First-principles data

Within PBEsol, ordered Ga0.5Al0.5As (P3m1, #156) (in the unit cell of GaAlP2) is found to have an orientationally averaged effective hole mass (harmonic average) of 0.239 m₀. Ga5P2As2Sb (C2) was studied in LDA, where its orientationally averaged effective hole mass (harmonic average) equals 0.106 m₀. K3VTe4 (I-43m, #217) was studied in vdW-DF3-opt2, where its orientationally averaged effective hole mass (harmonic average) equals 0.521 m₀. Within rev-vdW-DF2, TlNbOBr4 (C2, #5) ((010) biaxial strain, ε_∥ = +1.6%, ε_⊥ = 0) is found to have an orientationally averaged effective hole mass (harmonic average) of 0.587 m₀, a strain energy of 1.411 meV atom⁻¹ and a ⟨σ_∥⟩ (tension positive) of 0.589 GPa. Within r2SCAN+D3(BJ), C6H9GaF3NO (P21/c, #14) (remark: doubtful) is found to have an orientationally averaged effective hole mass (harmonic average) of 3.637 m₀. C3H5NTe2 (P-1, #2) was studied in HSE06+D3(BJ) (remark: doubtful), where its orientationally averaged effective hole mass (harmonic average) equals 1.425 m₀. Within r2SCAN, C (C2/m) (+0.5% uniaxial strain along [100]) is found to have an orientationally averaged effective hole mass (harmonic average) of 0.499 m₀, a strain energy of 0.501 meV atom⁻¹ and a uniaxial tensile stress (negative in compression) of 5.693 GPa. Experiment gives unstrained C (diamond, Fd-3m) a hole mass of 0.75 m_e (298 K). SnSi5Ge6 (C222, #21) was studied in GFN1-xTB (tight binding), where its orientationally averaged effective hole mass (harmonic average) equals 0.171 m₀.